DFT results

r2SCAN predicts that CoSmSi3 [I4mm] has a zz component of the Co electric-field-gradient tensor in its principal axis system of -1.71 ×10²¹ V/m², an electric field gradient asymmetry η at the cobalt nucleus of 0.00, a magnitude of CQ(Co) of 17.3 MHz and a highest ν_NQR(Co) of 3.71 MHz.
r2SCAN predicts that SnEuSi3O9 [P-6c2] has a zz component of the Eu electric-field-gradient tensor in its principal axis system of 17.1 ×10²¹ V/m², an electric field gradient asymmetry η at the europium nucleus of 0.00, a magnitude of CQ(Eu) of 372 MHz, a highest ν_NQR(Eu) of 112 MHz, a zz component of the Sn electric-field-gradient tensor in its principal axis system of -0.031 ×10²¹ V/m² and an electric field gradient asymmetry η at the tin nucleus of 0.00.
r2SCAN gives ZnCN2 [I-42d] a zz component of the Zn electric-field-gradient tensor in its principal axis system of -2.67 ×10²¹ V/m², an electric field gradient asymmetry η at the zinc nucleus of 0.85, a magnitude of CQ(Zn) of 7.86 MHz, a highest ν_NQR(Zn) of 2.13 MHz, a zz component of the C electric-field-gradient tensor in its principal axis system of -4.09 ×10²¹ V/m² and an electric field gradient asymmetry η at the carbon nucleus of 0.04.
r²SCAN+rVV10 gives 2H-TaSe2 [P63/mmc] a zz component of the Ta electric-field-gradient tensor in its principal axis system of -18.2 ×10²¹ V/m², an electric field gradient asymmetry η at the tantalum nucleus of 0.05, a magnitude of CQ(Ta) of 1393 MHz, a highest ν_NQR(Ta) of 298 MHz, a zz component of the Se electric-field-gradient tensor in its principal axis system of -6.14 ×10²¹ V/m² and an electric field gradient asymmetry η at the selenium nucleus of 0.03.
r²SCAN+rVV10 predicts that anti-Th3P4-type Gd4Sb3 has a zz component of the Gd electric-field-gradient tensor in its principal axis system of -0.17 ×10²¹ V/m², an electric field gradient asymmetry η at the gadolinium nucleus of 0.00, a magnitude of CQ(Gd) of 5.10 MHz, a highest ν_NQR(Gd) of 2.55 MHz, a zz component of the Sb electric-field-gradient tensor in its principal axis system of 6.72 ×10²¹ V/m² and an electric field gradient asymmetry η at the antimony nucleus of 0.00.
r2SCAN predicts that Ba2RuO3 [Immm] has a zz component of the Ba electric-field-gradient tensor in its principal axis system of -6.42 ×10²¹ V/m², an electric field gradient asymmetry η at the barium nucleus of 0.10, a magnitude of CQ(Ba) of 36.6 MHz, a highest ν_NQR(Ba) of 18.4 MHz, a zz component of the Ru electric-field-gradient tensor in its principal axis system of 11.7 ×10²¹ V/m² and an electric field gradient asymmetry η at the ruthenium nucleus of 0.25.
r2SCAN gives NbTa [Cmmm] a zz component of the Ta electric-field-gradient tensor in its principal axis system of 3.38 ×10²¹ V/m², an electric field gradient asymmetry η at the tantalum nucleus of 0.60, a magnitude of CQ(Ta) of 259 MHz, a highest ν_NQR(Ta) of 53.5 MHz, a zz component of the Nb electric-field-gradient tensor in its principal axis system of -1.16 ×10²¹ V/m² and an electric field gradient asymmetry η at the niobium nucleus of 0.45.
r2SCAN gives NiMgSi [P4/nmm] a zz component of the Mg electric-field-gradient tensor in its principal axis system of -0.92 ×10²¹ V/m², an electric field gradient asymmetry η at the magnesium nucleus of 0.00, a magnitude of CQ(Mg) of 4.42 MHz, a highest ν_NQR(Mg) of 1.33 MHz, a zz component of the Ni electric-field-gradient tensor in its principal axis system of 0.45 ×10²¹ V/m² and an electric field gradient asymmetry η at the nickel nucleus of 0.00.
r²SCAN+rVV10 predicts that Li3TeO4H [P21/m] has a zz component of the H electric-field-gradient tensor in its principal axis system of 4.53 ×10²¹ V/m², an electric field gradient asymmetry η at the hydrogen nucleus of 0.02, a magnitude of CQ(H) of 0.313 MHz, a highest ν_NQR(H) of 0.236 MHz, a zz component of the Te electric-field-gradient tensor in its principal axis system of -44.5 ×10²¹ V/m² and an electric field gradient asymmetry η at the tellurium nucleus of 0.00.
r2SCAN predicts that La4Au2N [Cmce] has a zz component of the N electric-field-gradient tensor in its principal axis system of 0.98 ×10²¹ V/m², an electric field gradient asymmetry η at the nitrogen nucleus of 0.03, a magnitude of CQ(N) of 0.484 MHz and a highest ν_NQR(N) of 0.366 MHz.
r²SCAN+rVV10 predicts that InLiBr2 [Pnma] has a zz component of the Li electric-field-gradient tensor in its principal axis system of 0.04 ×10²¹ V/m², an electric field gradient asymmetry η at the lithium nucleus of 0.90, a magnitude of CQ(Li) of 0.038 MHz, a highest ν_NQR(Li) of 0.022 MHz, a zz component of the In electric-field-gradient tensor in its principal axis system of 3.44 ×10²¹ V/m² and an electric field gradient asymmetry η at the indium nucleus of 0.27.
r²SCAN+rVV10 predicts that Cd2Cu2Ba3Sb4 [P-3m1] has a zz component of the Cu electric-field-gradient tensor in its principal axis system of 7.90 ×10²¹ V/m², an electric field gradient asymmetry η at the copper nucleus of 0.00, a magnitude of CQ(Cu) of 42.1 MHz, a highest ν_NQR(Cu) of 21.0 MHz, a zz component of the Cd electric-field-gradient tensor in its principal axis system of 3.07 ×10²¹ V/m² and an electric field gradient asymmetry η at the cadmium nucleus of 0.00.
r2SCAN predicts that InPd6Sr2P [Pmmn] has a zz component of the Sr electric-field-gradient tensor in its principal axis system of 0.29 ×10²¹ V/m², an electric field gradient asymmetry η at the strontium nucleus of 0.69, a magnitude of CQ(Sr) of 2.14 MHz, a highest ν_NQR(Sr) of 0.343 MHz, a zz component of the In electric-field-gradient tensor in its principal axis system of -25.0 ×10²¹ V/m² and an electric field gradient asymmetry η at the indium nucleus of 0.01.
r2SCAN predicts that AuNiTi [I4mm] has a zz component of the Ti electric-field-gradient tensor in its principal axis system of 0.45 ×10²¹ V/m², an electric field gradient asymmetry η at the titanium nucleus of 0.00, a magnitude of CQ(Ti) of 2.67 MHz, a highest ν_NQR(Ti) of 0.572 MHz, a zz component of the Ni electric-field-gradient tensor in its principal axis system of -3.18 ×10²¹ V/m² and an electric field gradient asymmetry η at the nickel nucleus of 0.00.
r2SCAN gives Ca4Ni3C3N2 [C2/m] a zz component of the N electric-field-gradient tensor in its principal axis system of 1.84 ×10²¹ V/m², an electric field gradient asymmetry η at the nitrogen nucleus of 0.48, a magnitude of CQ(N) of 0.909 MHz and a highest ν_NQR(N) of 0.791 MHz.
r²SCAN+U predicts that MnBiO4 [I41/a] has a zz component of the Bi electric-field-gradient tensor in its principal axis system of 5.39 ×10²¹ V/m², an electric field gradient asymmetry η at the bismuth nucleus of 0.02, a magnitude of CQ(Bi) of 55.0 MHz, a highest ν_NQR(Bi) of 9.16 MHz, a zz component of the Mn electric-field-gradient tensor in its principal axis system of 4.44 ×10²¹ V/m² and an electric field gradient asymmetry η at the manganese nucleus of 0.00.
r2SCAN predicts that InCu2Ca [Pnma] has a zz component of the Ca electric-field-gradient tensor in its principal axis system of -1.09 ×10²¹ V/m², an electric field gradient asymmetry η at the calcium nucleus of 0.31, a magnitude of CQ(Ca) of 1.08 MHz, a highest ν_NQR(Ca) of 0.229 MHz, a zz component of the Cu electric-field-gradient tensor in its principal axis system of 4.54 ×10²¹ V/m² and an electric field gradient asymmetry η at the copper nucleus of 0.78.
r2SCAN gives Ba2Pt6SnSi [C2/m] a zz component of the Si electric-field-gradient tensor in its principal axis system of -3.31 ×10²¹ V/m² and an electric field gradient asymmetry η at the silicon nucleus of 0.32.
r2SCAN gives Ti4Te5S [C2/m] a zz component of the S electric-field-gradient tensor in its principal axis system of -2.25 ×10²¹ V/m², an electric field gradient asymmetry η at the sulfur nucleus of 0.26, a magnitude of CQ(S) of 3.78 MHz and a highest ν_NQR(S) of 1.91 MHz.
r²SCAN+U predicts that Ca2VP3O11 [P21/c] has a zz component of the V electric-field-gradient tensor in its principal axis system of -6.92 ×10²¹ V/m², an electric field gradient asymmetry η at the vanadium nucleus of 0.09, a magnitude of CQ(V) of 8.70 MHz and a highest ν_NQR(V) of 1.86 MHz.
r2SCAN gives CuLuSrSe2S [Cmcm] a zz component of the Sr electric-field-gradient tensor in its principal axis system of 1.26 ×10²¹ V/m², an electric field gradient asymmetry η at the strontium nucleus of 0.58, a magnitude of CQ(Sr) of 9.27 MHz, a highest ν_NQR(Sr) of 1.50 MHz, a zz component of the Lu electric-field-gradient tensor in its principal axis system of 1.48 ×10²¹ V/m² and an electric field gradient asymmetry η at the lutetium nucleus of 0.72.
r²SCAN+rVV10 predicts that Ag2RbFrPo2 [P-3m1] has a zz component of the Fr electric-field-gradient tensor in its principal axis system of -14.4 ×10²¹ V/m², an electric field gradient asymmetry η at the francium nucleus of 0.00, a zz component of the Rb electric-field-gradient tensor in its principal axis system of -1.02 ×10²¹ V/m², an electric field gradient asymmetry η at the rubidium nucleus of 0.00, a magnitude of CQ(Rb) of 3.29 MHz and a highest ν_NQR(Rb) of 1.64 MHz.
r2SCAN gives HfBe5 [P6/mmm] a zz component of the Hf electric-field-gradient tensor in its principal axis system of 4.45 ×10²¹ V/m², an electric field gradient asymmetry η at the hafnium nucleus of 0.00, a magnitude of CQ(Hf) of 363 MHz and a highest ν_NQR(Hf) of 77.8 MHz.
r²SCAN+rVV10 predicts that Ba2OS [R-3m] has a zz component of the Ba electric-field-gradient tensor in its principal axis system of 1.77 ×10²¹ V/m², an electric field gradient asymmetry η at the barium nucleus of 0.00, a magnitude of CQ(Ba) of 10.1 MHz, a highest ν_NQR(Ba) of 5.06 MHz, a zz component of the O electric-field-gradient tensor in its principal axis system of -0.075 ×10²¹ V/m² and an electric field gradient asymmetry η at the oxygen nucleus of 0.00.